At the PBEsol ΔSCF on r2SCAN+rVV10 geometries level, a C atom (in C9H24HfN3; bonded to 3 H and N; C-N 1.47 Å) of reacted Hf(NEtMe)4 (split into C9H24HfN3 (on Al and N) and C3H8N (on Al)) on bare (10-10) face of AlN (adsorption density 0.59 nm⁻²) (remark: its lab check passed, but had no case like this; other products may be lower) shows a BE(C 1s) relative to E_vac of the surface prior to adsorption (single-line experimental calibration) of 290.22 eV.